First-principles data

HSE06 predicts that Co4MnTe6 [R-3] (-2% biaxial strain in the (0001) plane) (remark: not the ground state; doubtful) has a strain energy Es of 4.711 meV/atom and a ⟨σ∥⟩ (tension positive) of -1.274 GPa.
r2SCAN+rVV10 predicts that SiH4 [I-43m] (-2.4% biaxial strain in the (111) plane, other dimensions held) has a strain energy Es of 1.240 meV/atom and a ⟨σ∥⟩ (tension positive) of -0.409 GPa.
r2SCAN predicts that In3Ru [P4_2/mnm] (+1.5% biaxial strain in the (110) plane) has a strain energy Es of 5.301 meV/atom and a ⟨σ∥⟩ (tension positive) of 2.517 GPa.
MEAM (force field) gives V3Co [Pm-3n] (-3% uniaxial strain along [001], other dimensions held) a strain energy Es of 9.174 meV/atom and a stress along the uniaxial loading direction (positive for tension) of -7.800 GPa.
PET-OMat-S (machine-learned potential) predicts that ordered LaP0.8Sb0.2 [C2/m] (+1% biaxial strain in the (001) plane) has a strain energy Es of 2.229 meV/atom and a ⟨σ∥⟩ (tension positive) of 1.217 GPa.
MEAM (force field) gives NiTi [P-3] (+2.25% shear strain between [0001] and [1-100]) (remark: doubtful: this method may have relaxed the cell to another structure than the given one) a strain energy Es of 0.283 meV/atom and a tangential stress of 0.382 GPa.
PET-MAD-S 1.6 (machine-learned potential) predicts that IrGa4Al [I4/mcm] (-1.2% biaxial strain in the (001) plane) has a strain energy Es of 3.034 meV/atom and a ⟨σ∥⟩ (tension positive) of -2.501 GPa.
GFN1-xTB (tight binding) predicts that NiRu9 [P-6m2] (-3.6% biaxial strain in the (0001) plane) has a strain energy Es of 57.24 meV/atom and a ⟨σ∥⟩ (tension positive) of -20.38 GPa.
rVV10 predicts that C8H20Cu2I2N4S4 [P-1] (+1.5% biaxial strain in the (010) plane, other dimensions held) (remark: doubtful: the cell isn't fully relaxed) has a strain energy Es of 0.517 meV/atom and a ⟨σ∥⟩ (tension positive) of 0.431 GPa.
GFN1-xTB (tight binding) predicts that Co2MoNiSi5 [Cm] (+1% uniaxial strain along [001]) has a strain energy Es of 0.399 meV/atom and a stress along the uniaxial loading direction (positive for tension) of 0.671 GPa.
r2SCAN gives CdN2Zr [I4_1/amd] (+1.5% uniaxial strain along [001], other dimensions held) a strain energy Es of 1.491 meV/atom and a stress along the uniaxial loading direction (positive for tension) of 2.696 GPa.
r2SCAN predicts that Br5CsSn2 [I4/mcm] (+3% uniaxial strain along [110]) has a strain energy Es of 2.031 meV/atom and a stress along the uniaxial loading direction (positive for tension) of 0.613 GPa.
SevenNet-0 (machine-learned potential) gives Ga4AlInN6 [R3] (+2% biaxial strain in the (11-20) plane, other dimensions held) a strain energy Es of 11.46 meV/atom and a ⟨σ∥⟩ (tension positive) of 7.246 GPa.
PBEsol predicts that Au3Ba2GaIn4 [P-4m2] (-0.5% biaxial strain in the (100) plane) (remark: doubtful) has a strain energy Es of 0.492 meV/atom.